First-principles data

Mo2VReS8 in Pmm2, -2.4% biaxial strain in the (010) plane | LDA | D(E) averaged from about 0.4 eV below to about 0.4 eV above EF 0.389 states/eV per atom
NiSi2 in Fm-3m, #225, uniaxial [001] strain of -4.5%, laterally clamped | PBEsol | mean NN distance 2.300 Å | shortest center-to-vertex distance in the Si coordination polyhedron 2.300 Å | distance from Si to its farthest first-shell neighbor 2.300 Å
SrPbHf2O6 in Pmm2, #25 | PBEsol | atomic volume 14 Å³/atom
ordered Ge0.125Si0.875C in P3m1, #156 | MACE-MPA-0 (machine-learned potential) | formation energy from the elements -0.2 eV atom⁻¹
ZrNb2Si3O12 in P1 | SevenNet-l3i5+D3(BJ) (machine-learned potential) | arithmetic mean of the Voigt and Reuss shear moduli 13.92 GPa | isotropic Young's modulus in the Voigt–Reuss–Hill (VRH) scheme 37.10 GPa | Poisson's ratio (Voigt–Reuss–Hill average) 0.332 | longitudinal wave speed cL in a polycrystal 4.194 km/s | vt (polycrystal) 2.101 km/s | Debye temperature from elastic constants 277.4 K
Ti2Nb2Co5Ni in P4/mmm | PBE | D(E) averaged from about 0.2 eV below to about 0.2 eV above EF 1.078 states/eV per atom | electron spin polarization in an energy window around EF 13.76 % | maximum local spin moment 1.141 Bohr magnetons
Ga4B3P7 in Cm, #8 | PBE | atomic volume 16 Å³/atom
PdPtGeSi in Pmn21, #31 | PET-OMat-S (machine-learned potential) (remark: without LO-TO splitting) | ω_max(Γ) 377 cm-1
Ta2O5 in Pmm2, -2.4% uniaxial strain along [010] | PBEsol | hole eff. mass (directional harmonic avg.) 1.864 m_0 | E_strained − E_unstrained 5.681 meV atom⁻¹ | uniaxial stress σ (positive in tension) -6.331 GPa
CrAsO4 in I-4, #82 | PBE | mass density 3.015 g/cc | cell length a 5.672 Å | c lattice constant 6.536 Å | average distance from the Cr site to its 4 nearest neighbors 1.877 Å
LiNbSe3 in R-3c, #167 | r²SCAN | cell length a 6.768 Å | c lattice constant 17.09 Å | mass density 4.948 g/cc | mean NN distance 2.533 Å | shortest center-to-vertex distance in the Li coordination polyhedron 2.524 Å | distance from Li to its farthest first-shell neighbor 2.524 Å
cubic perovskite RbPbBr3 | PBEsol | mass density 4.365 g/cc | mean NN distance 3.180 Å | cell length a 5.873 Å | average distance from the Rb site to its 12 nearest neighbors 4.152 Å
CaCd2P2 in P-3m1 | PBE+D3 | hole eff. mass (directional harmonic avg.) 0.182 m_0
Al3PAs2 in I-4m2, #119 | PBEsol | calculated Eg (direct) 1.707 eV
K4SnTe4 in P-43m, #215 | SevenNet-0 (machine-learned potential) (remark: without LO-TO splitting) | ω_max(Γ) 145 cm-1
Y2GeSiO7 in Cm, +1.5% biaxial strain in the (010) plane | PBE | atomic volume 14 Å³/atom
Cd2SeS in Pmn21, +1.5% biaxial strain in the (001) plane, other dimensions held | Stillinger-Weber (force field) | E_strained − E_unstrained 4.822 meV atom⁻¹ | mean biaxial stress (tension positive) 1.911 GPa
BiSbI6, sheet, +1% uniaxial strain along a shortest lattice vector | HSE06 | calculated E_gap 2.9 eV
PdPt5 in P-6m2 | AM05 | D(E) averaged from about 0.2 eV below to about 0.2 eV above EF 1.828 states/eV per atom
VSn2 in P6422, +3.6% uniaxial strain along [0001] | PBEsol | net spin moment 0.2 Bohr magnetons per atom
Mn2BiCl in P3m1, #156, at p = 6 GPa | r²SCAN | calculated E_gap 0.0 eV
CoNiSi4 in R-3m, #166, uniaxial strain ∥ [11-20]: -2% | LDA | D(E) averaged from about 0.4 eV below to about 0.4 eV above EF 0.207 states/eV per atom
rhombohedral SbI3 | r²SCAN | calculated Eg (direct) 2.244 eV [observed: band gap = 2.3 eV]
3R-NbS2 | GFN1-xTB (tight binding) | D(E) averaged from about 0.2 eV below to about 0.2 eV above EF 1.393 states/eV per atom | ⟨vF⟩ 1.165 10⁵ m/s